Within r2SCAN+rVV10, a Nb dopant on a Ge site in alpha-GeSe in Pnma (x_Nb = 6.25%) is found to have a lattice constant a of 10.98 Å, a cell parameter along the b axis of 3.801 Å, a unit-cell parameter c of 4.464 Å, an average distance from the impurity site to the 3 nearest atoms of 2.649 Å and a change in average atomic volume of -1.524 %.
the orthorhombic AlBInSb₃ (0 1 0) surface in Imm2 (4.2 Å thick) was studied in PBEsol, where its IP equals 4.41 eV.
A neutral In vacancy in Ni6In2N in Fm-3m (36-atom cell, from the pure elements) was studied in HSE06 (remark: doubtful: it includes the strain energy of another functional's geometry), where its E_f equals 2.41 eV.
The (010) surface of SiGe in P21/m (5.9 Å film, hydrogen-capped) was studied in HISS, where its IP equals 5.31 eV.
Within r2SCAN+rVV10, SnHfSe3 in P21/m is found to have an average interlayer spacing of 9.473 Å.
tetragonal CdMg₃O₆Zn₂ in P4̄m2 was studied in r²SCAN, where its lattice constant a equals 3.275 Å and its unit-cell parameter c equals 13.97 Å.
Co2Cu3Al2 in R3m was studied in EAM (force field), where its incompressibility equals 84 GPa.
Sn4Si3C in Cm was studied in r²SCAN, where its lattice constant a equals 7.096 Å, its cell parameter along the b axis equals 4.092 Å, its unit-cell parameter c equals 13.67 Å, its crystal density equals 4.851 g/cm^3, its average nearest-neighbor distance equals 2.373 Å and its average distance d_avg from Sn to the 4 nearest atoms equals 2.577 Å.
The (100) surface of Ca2ZrO4 in Pbam (8.5 Å film) was studied in r2SCAN+D3(BJ)-ATM, where its EA equals 3.01 eV.
Within HISS, a neutral Cl self-interstitial in triclinic AgCl₆Li₂Mn in P1 (30-atom host supercell) is found to have a calculated largest energy gap near the Fermi level of 2.074 eV, a calculated energy gap between occupied and unoccupied states of 1.042 eV, a cell spin magnetic moment of 11 Bohr magnetons and a largest single-site spin moment (m_max) of 3.913 Bohr magnetons.
Within r²SCAN, a neutral H self-interstitial in tetragonal FH₂MgRb in P4/mmm (40-atom host supercell) is found to have a maximum displacement of a host atom from its unrelaxed position of 0.371 Å.
Within optB88-vdW, cubic Mo₅Ta₇W₄ in P4̄3m is found to have a formation enthalpy of -0.14 eV per atom.
Within r2SCAN+rVV10, Cr substituting for Fe (site 1 of 3) in Fe3Co5 in P4mm (1 in 12) is found to have a DOS within ~0.4 eV of EF of 0.680 states/eV per atom, a spin polarization near the Fermi level of -51.71 %, a cell spin magnetic moment of 71.41 Bohr magnetons and a largest single-site spin moment (m_max) of 3.056 Bohr magnetons.
A Co dopant on a Mo site in scheelite-type MoO₄Sr (1 in every 8 substituted) was studied in PBEsol, where its cell spin magnetic moment equals 1 Bohr magnetons and its largest single-site spin moment (m_max) equals 0.495 Bohr magnetons.
Within HSEsol, the cubic CuS₄Se₄Zr₄ (0 0 1) surface in F4̄3m (5.2 Å thick) is found to have a calculated bandgap of 0.00 eV.
Within PBEsol, a Sc dopant on an Y site in cubic YZn₂Zr in Fm3̄m (1 in every 8 substituted) is found to have a DOS within ~0.4 eV of EF of 0.891 states/eV per atom.
monoclinic AsFrH in C2/m was studied in r²SCAN, where its CBM effective mass equals 0.34 m₀.
orthorhombic SbSc₂Se in Pmmn was studied in r²SCAN, where its lattice constant a equals 4.022 Å, its cell parameter along the b axis equals 6.666 Å, its unit-cell parameter c equals 7.007 Å, its crystal density equals 5.139 g/cm^3, its average nearest-neighbor distance equals 2.821 Å and its min. internuclear distance equals 2.793 Å.
Neutral Ga on the B site in tetragonal BGa₂LaRu₂ in P4/mmm (relative to the pure elements, supercell of 24 atoms) was studied in r2SCAN+D3(BJ), where its E_f equals 1.84 eV.
A neutral B interstitial defect in tetragonal AgAu₂ in I4/mmm (27-atom host supercell) was studied in HSE06, where its DOS within ~0.4 eV of EF equals 0.258 states/eV per atom.
H substituting for O in Ni2SiO4 in Fd-3m (12.5% H) was studied in WC, where its cell spin magnetic moment equals 7 Bohr magnetons and its largest single-site spin moment (m_max) equals 1.606 Bohr magnetons.
Within PBEsol, a neutral Sn vacancy in Li2MnSnSe4 in I-4 (32-atom cell) is found to have a cell spin magnetic moment of 0.003 Bohr magnetons and a largest single-site spin moment (m_max) of 3.625 Bohr magnetons.
A C dopant on a N site (site 4 of 4) in trigonal Mo₇N₈Ru in P3m1 (1 in every 16 substituted) was studied in OFR2 (remark: doubtful: it includes the strain energy of another functional's geometry), where its substitution energy E_sub equals 1.20 eV.
Within HSE06, a Ta dopant on a Sc site in tetragonal Pd₈Sc₂Te in P4/mmm (1 in every 6 substituted) is found to have a DOS within ~0.4 eV of EF of 0.208 states/eV per atom.
Within r²SCAN, neutral In on the Ti site in hexagonal InPdTi in P6₃/mmc (36-atom host supercell) is found to have a DOS within ~0.4 eV of EF of 0.680 states/eV per atom.
the tetragonal Al₄NiZn (1 1 0) surface in I4₁/amd (4.1 Å thick) was studied in LDA, where its work function equals 4.42 eV.
Within r²SCAN, a neutral vacant Se site in monoclinic InNaSeTe in Cc (32-atom host supercell) is found to have an average outward displacement of the defect's nearest neighbors of -0.312 Å and a maximum displacement of a host atom from its unrelaxed position of 1.029 Å.
Neutral Se on the Pd site in rhombohedral Pd₂Se₃ in R3̄c (30-atom host supercell) was studied in PBEsol, where its DOS within ~0.4 eV of EF equals 0.516 states/eV per atom.
A 2D sheet of rhombohedral I₃Sc in R3̄ (1-layer) was studied in vdW-DF2, where its EA equals 4.39 eV.
Within PBEsol, the tetragonal AuGaMg₆ (1 0 0) surface in I4/mmm (4.9 Å thick) is found to have a calculated bandgap of 0.00 eV.
the tetragonal Ag₂BaInMg (1 0 0) surface in I4̄m2 (4.5 Å thick) was studied in GAM (remark: doubtful: it includes the strain energy of another functional's geometry), where its surface energy γ equals 0.61 J/m².
tetragonal Ga₂SiTe in I4̄2d was studied in HSE06, where its GH equals 35.41 GPa, its modulus of elasticity (Hill average) equals 88.01 GPa, its stiffness matrix element C11 equals 90.21 GPa, its stiffness matrix element C12 equals 41.06 GPa, its stiffness matrix element C13 equals 39.34 GPa and its stiffness matrix element C33 equals 93.26 GPa.